| Formula | Symmetry | System | Method | Remark | Result |
|---|---|---|---|---|---|
| fluorinated monoclinic HfO2(001) with 7.6 bridging F per nm² | - | recoil ejection of Hf from the surface, kick 50° from the outward normal at a random open azimuth to the Hf atom, which has 4 Hf-O and 2 Hf-F bonds to the surface and lies 1.13 Å below the highest atom, 1.06 nm² cell at 0 K | HSE06 on r²SCAN geometries | not checked against measurements | vertical dissociation energy for removing a neutral hafnium atom at fixed geometry 25.63 eV |
| gaseous difluoromethane (CH2F2) | - | C atom (bonded to 2 H and 2 F), one molecule in free space | all-electron r²SCAN ΔSCF on r²SCAN+rVV10 geometries | - | ΔEB(C 1s) relative to C bound to 4 H in CH4(g) 5.43 eV |
| F_Se in free-standing monolayer 2H-WSe2 under 2% biaxial compressive strain | - | - | dielectric-dependent range-separated hybrid r²SCAN | such values missed their lab check | (0/+1) level relative to the valence band maximum 1.32 eV; (0/+1) level's depth below the conduction band minimum 1.34 eV; (+1/0) transition level referenced to vacuum -4.37 eV; (-1/0) level relative to the valence band maximum 2.11 eV; (-1/0) level's depth below the conduction band minimum 0.56 eV; (0/-1) transition level referenced to vacuum -3.59 eV |
| nickel monoaluminide | Pm-3m | iodine hopping between interstitial positions, I on an Al site with the Al atom pushed out at rest, highest saddle for 3D diffusion, I coordinated by 8 Ni and 6 Al, host Al and Ni displaced from lattice sites | r2SCAN meta-GGA | - | lowest of the three local vibrational mode energies of I (host atoms fixed) 16 meV; intermediate ħω of the three localized I modes in a rigid host lattice 16 meV; highest I vibrational frequency ħω in the rigid-lattice approximation 20 meV |
| amorphous Ga-Zn-O with Ga:Zn = 1:5 | - | H atom (neighbours Zn at 1.74 Å (which has 3 O), Zn at 1.80 Å (3 O), Ga at 2.15 Å (3 O); nearest O at 2.55 and 2.60 Å) at an O vacancy holding one H (charge 0; as H on metal; the missing O was bonded to 1 Ga and 2 Zn; nearest metals Ga at 1.6 Å, Zn at 1.9 Å, Zn at 1.9 Å, Zn at 2.9 Å and Ga at 3.2 Å) | HSE06 on r²SCAN geometries | not checked against measurements; a learned potential made the glass; it may ionize in a larger cell; this form is never the stable one in HSE06 | ¹H isotropic hyperfine coupling constant 204 MHz; weakest principal hyperfine coupling to the hydrogen-1 nucleus 199 MHz; ¹H hyperfine interaction along the principal axis of second-strongest coupling 200 MHz; ¹H hyperfine coupling tensor principal component (largest in magnitude) 214 MHz |
| amorphous In-Ga-Zn oxide (In:Ga:Zn = 3:2:1) | - | O atom (neighbours Ga at 1.85 Å (which has 4 O), Ga at 1.88 Å (4 O), In at 2.20 Å (5 O)), defect-free, quenched sample 6, 1 eV broadening, energy scale calibrated to ZnO's measured peak | r²SCAN with half a core hole | not checked against measurements; a learned potential made the glass | oxygen K-edge photoabsorption cross section at peak 1 of 2 1.23 Mb; cross section at the 2nd of 2 maxima in the O K-edge NEXAFS 0.49 Mb |
| fluorinated α-Al2O3(0001) with 10.2 F/nm² | - | ligand transfer F* + Al(C2H5)3 → C2H5* + AlF(C2H5)2, which hands C2H5 to a top Al atom (originally bonded to 2 O and 2 F), A = 1.37 nm² per surface cell | r²SCAN+rVV10 | not checked against measurements; the starting site has a lower form | relative energy of the most stable bound configuration found, referenced to the separated reactants -2.63 eV; reaction energy from the most strongly bound state found to the separated products 2.13 eV |
| OH-terminated α-cristobalite SiO2(101) with 4.9 OH nm⁻² as single silanols | - | reaction O-SiH(NMe2)(OH)* + H2O → O-SiH(OH)2* + HNMe2 (co-reactant's ligand exchange; following O-H* + SiH(NMe2)3 → O-SiH(NMe2)2* + HNMe2 and then O-SiH(NMe2)2* + H2O → O-SiH(NMe2)(OH)* + HNMe2; the grafted Si is bonded to one O of the surface), lateral cell size 1.63 nm² | transition-state theory on RPBE//r²SCAN+rVV10 | r2SCAN+rVV10 missed its lab check on barriers; a higher saddle may lie on the way | log10(r/s⁻¹) per free site from the gas at 1 Torr and 100 °C -5.2; log10(r/s⁻¹) per free site from the gas at 1 Torr and 200 °C -3.8; log10(r/s⁻¹) per free site from the gas at 1 Torr and 300 °C -2.8; log10(r/s⁻¹) per free site from the gas at 1 Torr and 400 °C -2.2; log10 of the rate constant (s⁻¹) for reaction from the adsorbed state at 100 °C 0.4; log10 of the rate constant (s⁻¹) for reaction from the adsorbed state at 200 °C 2.9 |
| SiO2 on the polar faces of 4H-SiC | - | Si atom (bonded to 4 C at 1.81 to 1.90 Å; bonded to the added C; 5.8 Å into the 4H-SiC from the interface at the Si face (0001) of 4H-SiC) at interstitial C (charge -2; 6.6 Å into the 4H-SiC from the interface at the Si face (0001) of 4H-SiC) in a stack | r²SCAN ΔSCF on HSE06 geometries | atoms' shifts narrowly missed their lab check; one small model of the interface; the frozen core made Si's shifts 12% too large in test molecules | Si 2p chemical shift relative to the same atom in the absence of the defect -1.07 eV |
| GaAs(110), with one OH on each top Ga and one H on each top As | - | band of the skeletal bend at Mo bonded to Cl and three O (mixed with the skeletal bend at Ga bonded to three As and O; one mode per cell) at the reacting site after the step O-H* + MoO2Cl2 → O-MoO2Cl* + HCl, 1.4 nm² cell | rev-vdW-DF2 | the product may have lower forms | harm. freq. 325 cm^-1 |
| bare Mo(110) | - | band of the bend of CH bonded to two C and three Mo (mixed with the bend of CH bonded to two C and two Mo; bend of CH bonded to two C, Mo and Pt; the highest in wavenumber of 4 such; 4 modes per cell) at the reacting site after the step Pt(MeCp)Me3 → Pt(MeCp)Me2* + Me*, 1.1 nm² cell | r²SCAN+rVV10 | such values missed their lab check in r2SCAN+rVV10; other bonds also changed, which the equation doesn't show; the product may have lower forms | position of the band's lowest-lying mode in the harmonic approximation 1126 cm^-1; highest harmonic frequency in the band 1194 cm^-1 |
| Si-terminated PtSi(011) surface with one Si atom at 1.9 Å depth replaced by Zr | - | crystal axes b, a, c in order of increasing length | r²SCAN+rVV10 on rescaled rev-vdW-DF2 geometries | the same calculation in rev-vdW-DF2 missed its lab check on pure metals | E_sub (Zr replacing Si, solid Zr and Si as references) 0.27 eV; segregation energy ΔE_seg referenced to a like site 5.1 Å beneath the surface (negative values favour this site) -0.01 eV |
| bare Ru(0001) | - | surface Ru atom (bonded to 9 Ru, and to N of the adsorbate; 0.1 Å above the adsorbate-free surface's top heavy atom) beside intact adsorbed (3-aminopropyl)triethoxysilane, coverage 0.63 per nm² | PBEsol ΔSCF on r²SCAN+rVV10 geometries | its lab check passed, but had no case like this | Ru 3d5/2 binding energy (referenced to the Fermi level, calibrated to one measured line) 279.84 eV; ΔBE(Ru 3d5/2) vs. the substrate peak -0.16 eV |
| niobium(III) nitride | P-6m2 | bound O–vacancy pair, with the vacancy on the Nb site,, O coordinated by 2 Nb and 4 N | r2SCAN meta-GGA | - | minimum O-Nb distance 1.90 Å; minimum O-N distance 2.35 Å; off-centre distance of oxygen from the closest ideal niobium site (vacated) 1.36 Å |
| chlorine-modified α-MoO3(010) (5.4 O/nm² of the bare surface replaced, each by 2 Cl) | - | reaction O(surface) + 2 HCl(g) → 2 Cl(surface) + H2O(g), A = 1.29 nm² per surface cell | RPBE//r²SCAN+rVV10 | not checked against measurements; a rebuilt layer, which a real surface needn't reach; the slab may be too thin | mean ΔE_rxn from zero up to this coverage -0.02 eV; mean reaction energy between 3.1 nm⁻² and this coverage -0.09 eV |
| the reaction HCOOH* → COOH* + H* on Co(0001) | - | - | r²SCAN+rVV10//rev-vdW-DF2 | the same calculation in rev-vdW-DF2 missed its lab check; the barrier may be far too high, as the path may not begin at the reactant's lowest pose; the saddle is mainly another motion than the bond's breaking | activation energy (Ea) relative to the adsorbed reactant state 0.27 eV; transition-state energy referenced to the vapor-phase reactant -0.52 eV |
| HMDS on bare Ti(0001) | - | adsorbed as the whole molecule, 0.84 per square nanometre | r²SCAN+rVV10 | this method missed its lab check; the slab's magnetism is unchecked; the slab's magnetism is probably much exaggerated; at best metastable, as a reacted form is lower in r2SCAN+rVV10 | energy of adsorption, negative when adsorption is favorable -0.72 eV |
| the gas-phase dissociation InCl2(NEtMe) → InCl(NEtMe) + Cl | - | - | CCSD(T)//ωB97X-D3(BJ) | not checked against measurements | dissociation energy at 0 K 3.75 eV |
| zincblende boron nitride | - | Si_B-Va_B pair, charge +1, Cs symmetry, atom: the defect's Si, with 4 N as neighbours | HSE06 at r²SCAN's lattice | the ground state's spin is unsure | Einstein wavenumber ν̃_E in the stiffest direction with the remaining atoms held fixed 709 cm^-1 |
| HfSiO4 | I41/amd | Au on Hf's site | HSE06 hybrid DFT | spin-orbit coupling matters here, and is left out; less sure for a partly filled d or f shell; a charge may not be stable; the host's gap may be too narrow | (0/+1) level relative to the valence band maximum 0.70 eV; (0/+1) level's depth below the conduction band minimum 6.55 eV |
| tantalum trisulphide | C2/m | r2SCAN-relaxed structure, b < c < a | PBEsol + Boltzmann transport with a constant mean free path | the same calculation in r2SCAN missed its lab check; without dispersion, so weakly bound layers or chains may lie too far apart; the mean Hall coefficient's sign depends on the scattering that is assumed; may not be converged; so anisotropic that a polycrystal's value can lie far from the mean; numerically unsure, as it hardly conducts in one direction | single-band carrier concentration at 295 K from the absolute value of the mean RH 0.603 ×10²² cm⁻³ |
| YAG (yttrium aluminium garnet) | - | K_i center | HSE06 hybrid DFT | - | minimum K–O interatomic distance in charge state +1 2.18 Å |
| amorphous mixed oxide of indium, gallium and zinc in the atomic proportions 4:1:1 | - | In atom (bonded to 6 O at 2.11 to 2.63 Å), quenched sample no. 5, free of defects | r²SCAN with semicore states | such values missed their lab check, which had only other elements; a learned potential made the glass | C_Q (e²qQ/h) of ¹¹⁵In 222 MHz |
| amorphous Hf2Si2O5N2 | - | reaction Si-N + H2 → Si-H + H-N of one molecule with one Si-N bond, at one 1.68 Å bond picked for a low transition state, with the attacked Si bonded to 2 O and 2 N, and the leaving N to 2 Si and 1 Hf at angles of 121° and 128° to the bond | rev-vdW-DF2 on r²SCAN+rVV10 geometries | not checked against measurements; a learned potential made the glass; the search is unsure in glasses with a metal | reactant complex energy with respect to the isolated molecule and the empty glass 0.35 eV |